Computed values

amorphous As14Ge34S29Se23 by r²SCAN+rVV10 (remark: a learned potential made the glass) → ρ 3.948 g/cm3, E-modulus 24.6 GPa, average coordination number 2.78, average bond length d_avg 2.357 Å, formation energy E_f -0.156 eV/atom
amorphous GeO2/Al2O3-doped SiO2 (14.4 mol% GeO2 and 10.5 mol% Al2O3) by r2SCAN (remark: a learned potential made the glass) → dielectric constant κ (static) 4.30
amorphous Al2O3/TiO2-doped HfO2 (11.7 mol% Al2O3 and 8.9 mol% TiO2) by r²SCAN+rVV10 (remark: a learned potential made the glass) → ρ 7.936 g/cm3, E-modulus 142 GPa, average cation CN 5.89, average bond length d_avg 2.037 Å, formation energy E_f -3.59 eV/atom
amorphous Si0.76Li0.24O1.64 by r²SCAN with HSE06's shift (remark: a learned potential made the glass) → computed Tauc gap energy ET 7.11 eV, refractive index n at λ = 633 nm 1.485
amorphous As26Ge41Se20Te13 by r2SCAN (remark: a learned potential made the glass) → dielectric constant κ (static) 19.5
amorphous Si0.84C0.16 (ρ = 2.512 g/cm³) by r²SCAN with HSE06's shift (remark: a learned potential made the glass; this method failed a lab check: refractive index) → refractive index n at λ = 633 nm 4.104
amorphous Se20Sn6Te74 by r²SCAN with HSE06's shift (remark: a learned potential made the glass; this method failed a lab check: Tauc gap, between like materials) → computed Tauc gap energy ET 0.579 eV
amorphous Ge33Sb33Se34 by r²SCAN with HSE06's shift (remark: a learned potential made the glass) → refractive index n at λ = 1550 nm 4.425
amorphous Al61Y39 oxide by r²SCAN with HSE06's shift (remark: a learned potential made the glass) → computed Tauc gap energy ET 5.76 eV, refractive index n at λ = 633 nm 1.807
amorphous Zr–Ta–Ba–O (25.6 at.% Zr, 5.3 at.% Ta, 2.3 at.% Ba and 66.8 at.% O) by r²SCAN with HSE06's shift (remark: a learned potential made the glass) → computed Tauc gap energy ET 5.03 eV, refractive index n at λ = 633 nm 2.134
amorphous Al2O3-HfO2-Ta2O5-TiO2 (27.4 mol% Al2O3, 16.4 mol% TiO2 and 9.6 mol% Ta2O5, balance HfO2) by r²SCAN+rVV10 (remark: a learned potential made the glass) → ρ 6.553 g/cm3, E-modulus 144 GPa, average cation CN 5.61, average bond length d_avg 1.972 Å, formation energy E_f -3.37 eV/atom
amorphous Bi51Pb49 oxide by r²SCAN with HSE06's shift (remark: a learned potential made the glass) → computed Tauc gap energy ET 2.78 eV, refractive index n at λ = 633 nm 2.363